Computed values

Within r2SCAN+U, the (110) surface of Ba2CoWO6 (space group Fm-3m) (ending in 2 O over Ba2CoWO2) is found to have an outward displacement of the outermost O atoms relative to the slab centre of -0.10 Å. Within r²SCAN, the (001) surface of CaGaN (space group P4/nmm, No. 129) (Ca termination above N) is found to have an outward displacement of the outermost Ca atoms relative to the slab centre of -0.01 Å. The (110) surface of PuSn3 (space group Pm-3m) (ending in half a plane of Sn over PuSn) was studied in r²SCAN, where its outward displacement of the outermost Sn atoms relative to the slab centre equals -0.12 Å. The (001) surface of Ir₂S₃ (space group Pbcn, No. 60) (a half-occupied layer of S termination above S and Ir) was studied in r²SCAN, where its outward displacement of the outermost S atoms relative to the slab centre equals -0.16 Å. Within r2SCAN+U, the (121) surface of TmFeO₃ (space group Pnma, No. 62) (O termination above 2 O, O and O) is found to have an outward displacement of the outermost O atoms relative to the slab centre of -0.08 Å. The (101̄0) surface of TlCrTe₂ (space group P3̄m1, No. 164) (Te termination above TlCr) was studied in r2SCAN+rVV10, where its outward displacement of the outermost Te atoms relative to the slab centre equals 0.04 Å. Within r²SCAN, the (010) surface of NbO₂ (space group P2₁/c, No. 14) (O termination above O and Nb) is found to have an outward displacement of the outermost O atoms relative to the slab centre of -0.01 Å. Within r2SCAN+U, the (210) surface of KCrV₂O₇ (space group P2/c, No. 13) (O termination above O and O) is found to have an outward displacement of the outermost O atoms relative to the slab centre of 0.07 Å. Within r2SCAN+U, the (110) surface of FeSnF6 (space group P-1) (ending in F over 2 F) is found to have an outward displacement of the outermost F atoms relative to the slab centre of 0.01 Å. The (112) surface of LaIrIn₄ (space group Cmcm, No. 63) (In termination above Ir) was studied in r²SCAN, where its outward displacement of the outermost In atoms relative to the slab centre equals 0.10 Å. The (112̄0) surface of Cd₅TeS₄ (space group R3m, No. 160) (Cd₅TeS₄ termination above Cd₅TeS₄) was studied in r2SCAN+rVV10, where its outward displacement of the outermost Te atoms relative to the slab centre equals 0.82 Å. The (101̄0) surface of Ge₂Te₃ (space group P3̄1m, No. 162) (2 Te termination above Ge) was studied in r2SCAN+rVV10, where its outward displacement of the outermost Te atoms relative to the slab centre equals 0.33 Å. The (110) surface of TiTa₅C₃ (space group C2/m, No. 12) (Ta termination above Ta, 2 C, Ta, Ta and Ti) was studied in r²SCAN, where its outward displacement of the outermost Ta atoms relative to the slab centre equals -0.17 Å. The (100) surface of Na₂S₂O₇ (space group P1̄, No. 2) (a half-occupied layer of O termination above a half-occupied layer of O and O) was studied in r²SCAN, where its outward displacement of the outermost O atoms relative to the slab centre equals 0.06 Å. The (100) surface of Hf₂N (space group Pnnm, No. 58) (Hf termination above N) was studied in r²SCAN, where its outward displacement of the outermost Hf atoms relative to the slab centre equals -0.22 Å. The (010) surface of wurtzite-stannite Cu₂MgSiSe₄ (2 Se termination above 2 Cu) was studied in r²SCAN, where its outward displacement of the outermost Se atoms relative to the slab centre equals 0.08 Å.